## hexagonal Ba3SnN (P63/mmc, hexagonal), (11-20) surface plane, 15.1 Å thick
rev-vdW-DF2 results
electron work function: 2.37 eV

## orthorhombic ZrSnS4 (Pmn21, orthorhombic), isolated sheet, 1-layer-thick film
rev-vdW-DF2 results
remark: doubtful: the gap is so narrow that the bands may be inverted
average electron effective mass: 0.37 m₀

## hexagonal MgMoN2 (P63/mmc, hexagonal), Be(Mg) defect, substituted fraction x = 1/8
r2SCAN+D3(BJ) results
substitution energy E_sub: 1.67 eV

## Ga5P3As2 (Imm2), (100) surface, 7.8 Å film
TASK results
electron affinity (EA): 3.52 eV

## orthorhombic BaO6Cl2 (Fdd2, orthorhombic), S(Cl) defect, substituted fraction x = 1/8
HSE06 results
calculated maximum bandgap in the neighbourhood of the Fermi energy: 3.382 eV
calculated ε(lowest unoccupied) − ε(highest occupied): 3.096 eV
M_tot per cell: 1 μB
largest on-site spin moment: 0.145 μB

## HfGa2-type TiAl2, Co(Ti) defect, substituted fraction x = 1/8
HSE06 results
near-Fermi-level density of states (DOS, window half-width ≈ 0.4 eV): 0.308 states/eV per atom
spin polarization ratio near the Fermi energy: 2.19 %
M_tot per cell: 1.438 μB
largest on-site spin moment: 1.716 μB

## chalcopyrite CuAlTe2, Ni(Cu) defect, substituted fraction x = 1/8
PBEsol+DMFT results
largest long-lived d-shell local moment in the paramagnetic state: 0.920 μB
largest instantaneous d-electron local moment: 1.039 μB

## CaCu6Al6 (C2/m), neutral Al-on-Cu antisite (site 1 of 2), 26-atom cell, from the pure elements
PET-OMat-S (machine-learned potential) results
formation energy: -0.03 eV

## cubic V4CuTe8 (F-43m, cubic), (001) surface plane, 16.1 Å thick
PBEsol results
near-Fermi-level density of states (DOS, window half-width ≈ 0.2 eV): 0.584 states/eV per atom
spin polarization ratio near the Fermi energy: 28.15 %
largest on-site spin moment: 1.576 μB

## monoclinic Ba2ZnO3 (C2/c, monoclinic), Co(Zn) defect, substituted fraction x = 1/4
PBEsol results
M_tot per cell: 3 μB
largest on-site spin moment: 2.234 μB

## 4Hc-TaSe2, C(Se) defect (site 1 of 4), substituted fraction x = 1/24
BEEF-vdW results
remark: doubtful: it includes the strain energy of another functional's geometry
substitution energy E_sub: 2.41 eV

## tetragonal Cu8Si (I4/mmm, tetragonal), (101) surface plane, 13.1 Å thick
SOGGA results
remark: doubtful: it includes the strain energy of another functional's geometry
specific surface energy: 1.93 J/m²